Computed values

crystal  symmetry  case  functional  remark  formation enthalpy [eV]
GaAl5As6  Pmm2  neutral Al vacancy (site 2 of 3), 24-atom cell, from the pure elements  SevenNet-l3i5 (machine-learned potential)  -  2.6
ordered In0.4Ga0.2Al0.4N  No. 160  neutral antisite In on the Al sublattice (site 1 of 2), 30-atom simulation cell, with respect to the elemental phases  r2SCAN+D3(BJ)  doubtful: it includes the strain energy of another functional's geometry  2.7
Cd8SSeTe6  Pmm2  neutral Te vacancy (site 1 of 3), 32-atom cell, from the pure elements  DFT-PBE  doubtful  2.3
TiMoAl6  No. 12  neutral Al vacancy (next to 8 Al, 3 Mo and 1 Ti), 24-atom simulation cell, with respect to the elemental phases  DFT-PBEsol  -  2.1
TiNbSi4  No. 22  neutral Ti vacancy, 36-atom simulation cell, with respect to the elemental phases  DFT-PBEsol  -  4.1
GaAlP2  P-4m2  neutral Ga vacancy, 32-atom cell, from the pure elements  DFT-PBEsol  doubtful: it includes the strain energy of another functional's geometry  4.7
ordered Sn0.5Si0.5O2  No. 113  neutral antisite Sn on the Si sublattice, 24-atom simulation cell, with respect to the elemental phases  SevenNet-l3i5 (machine-learned potential)  -  3.4
Si3Ge2Sn  No. 156  neutral interstitial Sn, biaxially strained by +1% in the (0001) plane (ordered-cell indices), supercell of 24 atoms, chemical potentials of the pure elements  DFT (LDA)  doubtful: it includes the strain energy of another functional's geometry  3.0
CdZnO2  Cm  neutral Zn vacancy (site 3 of 3), 36-atom cell, from the pure elements  DFT-PBE  -  5.2
IrSb3  Im-3  neutral Ir-on-Sb antisite, 32-atom cell, Sb-rich  DFT-PBEsol  -  4.3
ordered Sc0.8In0.2N  No. 166  neutral N vacancy (site 2 of 3), 30-atom simulation cell, with respect to the elemental phases  DFT (r2SCAN)  doubtful  2.5
zircon-type LuVO4  I41/amd  neutral Lu vacancy, 36-atom cell, from the pure elements  DFT (r2SCAN)  -  16.7
indium monotelluride  No. 187  neutral interstitial Cu atom, Te-rich case, periodic cell with 32 atoms  r2SCAN+D4  doubtful: it includes the strain energy of another functional's geometry  1.6
PdTaNbS6  Cm  neutral Ta interstitial, 27-atom cell, from the pure elements  rev-vdW-DF2  doubtful: it includes the strain energy of another functional's geometry  -0.4
MgZnSe2  R3m  neutral Se vacancy (next to 3 Mg and 1 Zn), 28-atom cell, from the pure elements  DFT-PBEsol  -  3.5
diamond cubic Si  Fd-3m  neutral Si interstitial, 32-atom cell, from the pure elements  SCAN  doubtful: it includes the strain energy of another functional's geometry  4.4
Al3PAsSb  No. 156  neutral Sb vacancy, 24-atom simulation cell, with respect to the elemental phases  PBEsol+D3  doubtful: it includes the strain energy of another functional's geometry  3.0
Al2Se3  Cc  neutral Al vacancy (site 2 of 2), 30-atom cell, Se-rich  PET-OMat-S (machine-learned potential)  -  1.6
W2Mo2S5Se3  Pm  neutral Mo-on-W antisite (next to 4 S and 2 Se), 24-atom cell, from the pure elements  DFT (LDA)  doubtful: it includes the strain energy of another functional's geometry  -0.3
InGaAlAs3  No. 156  neutral antisite Al on the Ga sublattice, 24-atom simulation cell, with respect to the elemental phases  PBE+D3(BJ)  -  -0.2
Li4AgCuBi2  No. 160  neutral Cu vacancy, 32-atom simulation cell, with respect to the elemental phases  vdW-DF2  doubtful: it includes the strain energy of another functional's geometry  -0.8
rock-salt hafnium nitride  No. 225  neutral Hf vacancy, N-rich case, periodic cell with 32 atoms  DFT-PBE  -  -1.5
Ge3Si  R-3m  neutral Ge vacancy (site 2 of 3), under +1% of biaxial strain in the (0001) plane ({111} on the underlying cubic axes), 32-atom cell, Ge-rich  DFT-PBE  doubtful  2.2
WSSe  -  neutral Se-on-S antisite in a sheet, under -1% of biaxial strain in its plane, 36-atom cell, from the pure elements  DFT (LDA)  doubtful: it includes the strain energy of another functional's geometry  0.6